Simulation summary

the aqueous cleavage of the Si-H bond of SiH2(CH3)-H (a cluster model of hydrogen-rich SiC or SiCO) by HF (3 further explicit waters, etchant at 1 mol/L, direct path with no adduct) was studied in r2SCAN-D4/SMD//B3LYP-D4 (remark: this method missed its lab check; the change with temperature is unreliable), where its per-bond log10 TST rate (rate in s⁻¹) for 1 M etchant at T = 80 °C equals -1.1.